r²SCAN+rVV10, against HSE06's band edges gives interstitial F in As4S5 (P21/m) a donor ionisation energy (EC − ED) of 1.56 eV, an acceptor level above the VBM of 0.96 eV and a deepest defect level measured from the nearest band edge of 0.96 eV.
r²SCAN, against HSE06's band edges predicts that the P interstitial in zinc-blende CdTe has a donor ionisation energy (EC − ED) of 0.97 eV, an acceptor level above the VBM of 1.13 eV and a deepest defect level measured from the nearest band edge of 0.55 eV.
r²SCAN, against HSE06's band edges predicts that interstitial F in AgHg2GaS4 (I-42m) has a donor ionisation energy (EC − ED) of 0.39 eV, an acceptor level above the VBM of 0.80 eV and a deepest defect level measured from the nearest band edge of 0.39 eV.
r²SCAN, against HSE06's band edges gives a Mn-for-Si substitution in 3C-SiC (F-43m, no. 216) a donor ionisation energy (EC − ED) of 0.68 eV, an acceptor level above the VBM of 2.01 eV and a deepest defect level measured from the nearest band edge of 0.68 eV.
r²SCAN, against HSE06's band edges predicts that the P interstitial in orthorhombic CaTiO3 (Pnma, no. 62) has a donor ionisation energy (EC − ED) of 0.01 eV and an acceptor level above the VBM of 3.91 eV.
r²SCAN, against HSE06's band edges predicts that the Ni interstitial in K2 O3 Zn2 (P2_1/c, no. 14) has a donor ionisation energy (EC − ED) of 0.76 eV and a deepest defect level measured from the nearest band edge of 1.13 eV.
r²SCAN, against HSE06's band edges gives Sn on Ge's site in GeSiS4 (I-4) a donor ionisation energy (EC − ED) of 3.43 eV, an acceptor level above the VBM of 3.12 eV and a deepest defect level measured from the nearest band edge of 0.46 eV.
r²SCAN, against HSE06's band edges predicts that Zn on B's site in B (Pnnm) has a donor ionisation energy (EC − ED) of 1.17 eV, an acceptor level above the VBM of 1.54 eV and a deepest defect level measured from the nearest band edge of 1.04 eV.
a hydrogen-like model (on r²SCAN+rVV10's band mass) predicts that interstitial Na in InSiAs (Imm2) (remark: a hydrogen-like estimate) has a donor ionisation energy (EC − ED) of 0.02 eV and a deepest defect level measured from the nearest band edge of 0.02 eV.
r²SCAN, against HSE06's band edges predicts that the Ag interstitial in ordered AlSb0.5P0.5 (I-42d, no. 122) has a donor ionisation energy (EC − ED) of 0.23 eV and a deepest defect level measured from the nearest band edge of 0.23 eV.
r²SCAN, against HSE06's band edges predicts that a Ni-for-Ga substitution in Ca2 Ga2 O5 (Ima2, no. 46) has a donor ionisation energy (EC − ED) of 3.09 eV, an acceptor level above the VBM of 1.96 eV and a deepest defect level measured from the nearest band edge of 1.96 eV.
r²SCAN, against HSE06's band edges predicts that Ag on Ga's site in Ag2Ga2SeS3 (C2) has a donor ionisation energy (EC − ED) of 1.74 eV, a deepest defect level measured from the nearest band edge of 0.74 eV, a defect-related photoluminescence (PL) peak energy of 1.17 eV and a classical capture barrier of 2.70 eV.